Calculated properties

When InSc₂N₃ (C2/m) is calculated with DFT-PBEsol, the calculated smallest direct gap is 1.030 eV. We ran HLE17 on PbSi₄C₃Ge₂ (Cm) and found that its density of states within about 0.2 eV of the Fermi level is 0.048 states/eV per atom. When Zn₄HgCdSe₂Te₄ (P2) is calculated with DFT (r2SCAN), the calculated band gap is 0.30 eV. We ran DFT-PBEsol on Cu₃Pt₂ (R3̄m) (remark: without LO-TO splitting) and found that its highest zone-center phonon frequency is 255 cm⁻¹.